First-principles data

At the MACE-MPA-0 (machine-learned potential) level, Zr3TaC2 (C2/m) shows a bulk modulus of 118 GPa. According to PBEsol, AuSi2 (Pbca) has a volume of 17.1 Å^3/atom. According to SevenNet-l3i5 (machine-learned potential), Na2TlSbO4 (I-42m) has a volume of 17.9 Å^3/atom. According to N12, Pd4Zn3Al (I4/mmm) has a volume of 14.0 Å^3/atom. According to HSE06+D3, SO2 (Aea2) (-1% uniaxial strain along [010]) has a theoretical VBM–CBM gap of 4.53 eV. According to HISS, Sc3GaO (C2/c) has a volume of 17.7 Å^3/atom. At the HSE06 level, ordered Ba0.5Sr0.5Cd (R3m) shows a theoretical VBM–CBM gap of 0.00 eV. At the HSEsol level, WCo2Ni2Al5 (R3m) shows a DOS within ~0.2 eV of EF of 0.405 states/eV per atom.